product adduct in the gas-phase ligand-exchange reaction of TaF5 with SiCl(CH3)3 to give TaClF4 and SiF(CH3)3, S = 0; PBE0-D3(BJ)//ωB97X-D3(BJ) (remark: not checked against measurements); ΔH_298 with respect to the isolated reactants: -66.1 kJ/mol
gas-phase VCl4 + CH3 abstraction product complex before separation into VCl3 and CH3Cl, triplet state; PW6B95-D3(BJ)//ωB97X-D3(BJ) (remark: not checked against measurements); ΔH_298 with respect to the isolated reactants: -155.4 kJ/mol
the product complex of the gas-phase protolysis TiH2I2 + H2 → TiH3I + HI, singlet; ωB97M-V//ωB97X-D3(BJ) (remark: not checked against measurements); ΔH_298 with respect to the isolated reactants: 142.3 kJ/mol
reactant complex of the gas-phase oxidative addition Ir(hfac)(CO)2 + N2H4 → Ir(hfac)(NH2)2(CO)2, singlet; hfac: hexafluoroacetylacetonate; PW6B95-D3(BJ)//ωB97X-D3(BJ) (remark: not checked against measurements); ΔH_298 with respect to the isolated reactants: -30.5 kJ/mol
pre-reaction complex of the gas-phase protolysis WCl2F3 + HF → WClF4 + HCl, multiplicity = 2; r2SCAN-D4//ωB97X-D3(BJ) (remark: not checked against measurements; strong spin-orbit coupling is left out); ΔH_298 with respect to the isolated reactants: -49.9 kJ/mol
the reactant complex of the gas-phase ligand exchange NiCl2 + GeH4 → NiHCl + GeH3Cl, triplet; PW6B95-D3(BJ)//ωB97X-D3(BJ) (remark: not checked against measurements); ΔH_298 with respect to the isolated reactants: -26.3 kJ/mol
gas-phase MoCl4 + SiCl3 abstraction product complex before separation into MoCl3 and SiCl4, spin-3/2 state; PW6B95-D3(BJ)//ωB97X-D3(BJ) (remark: not checked against measurements); ΔH_298 with respect to the isolated reactants: -126.6 kJ/mol
the reactant complex of the gas-phase ligand exchange Pt(MeCp)(CH3)3 + Al(C2H5)3 → Pt(C2H5)(MeCp)(CH3)2 + Al(C2H5)2(CH3), singlet; PW6B95-D3(BJ)//ωB97X-D3(BJ) (remark: not checked against measurements); ΔH_298 with respect to the isolated reactants: -28.9 kJ/mol
the reactant complex of the gas-phase ligand exchange Ga(CH3)F2 + Al(CH3)3 → Ga(CH3)2F + Al(CH3)2F, singlet; ωB97M-V//ωB97X-D3(BJ) (remark: not checked against measurements); ΔH_298 with respect to the isolated reactants: -48.9 kJ/mol
RuH2(PF3)4···Cl pre-reaction complex for gas-phase abstraction leading to RuH(PF3)4 + HCl, multiplicity = 2; PBE0-D3(BJ)//ωB97X-D3(BJ) (remark: not checked against measurements); ΔH_298 with respect to the isolated reactants: -55.8 kJ/mol
the reactant complex of the gas-phase protolysis RhCl2I + HI → RhClI2 + HCl, triplet; r2SCAN-D4//ωB97X-D3(BJ) (remark: not checked against measurements); ΔH_298 with respect to the isolated reactants: -49.9 kJ/mol
the reactant complex of the gas-phase abstraction Ir(MeCp)(chd) + O → Ir(cyclo[CH2CHCHCHCHCH])(MeCp) + OH, triplet; chd: 1,3-cyclohexadiene; PBE0-D3(BJ)//ωB97X-D3(BJ) (remark: not checked against measurements); ΔH_298 with respect to the isolated reactants: -180.2 kJ/mol
intermediate species in the gas-phase formation of GeH3SiCl3 from SiHCl3 and GeH2 via insertion, off-path singlet with both the original and the newly formed bonds; PBE0-D3(BJ)//ωB97X-D3(BJ) (remark: not checked against measurements); ΔH_298 with respect to the isolated reactants: -62.7 kJ/mol
encounter complex of Ti(CH3)Cl3 and HN(CH3)2 in the gas-phase protolysis yielding Ti(N(CH3)2)(CH3)Cl2 and HCl, S = 0; r2SCAN-D4//ωB97X-D3(BJ) (remark: not checked against measurements); ΔH_298 with respect to the isolated reactants: -66.9 kJ/mol
intermediate of the gas-phase ligand exchange Ir(hfac)(CO)2 + BH3 → IrH(CO)2 + BH2OC(CF3)(CHC(CF3)(O)), singlet, with both the old and the new bonds; hfac: hexafluoroacetylacetonate; PBE0-D3(BJ)//ωB97X-D3(BJ) (remark: not checked against measurements); ΔH_298 with respect to the isolated reactants: -70.4 kJ/mol
encounter complex of Al(CH3)2Cl and (CH3)3CNH2 in the gas-phase protolysis yielding Al((CH3)3CNH)(CH3)Cl and CH4, S = 0; r2SCAN-D4//ωB97X-D3(BJ) (remark: not checked against measurements); ΔH_298 with respect to the isolated reactants: -129.5 kJ/mol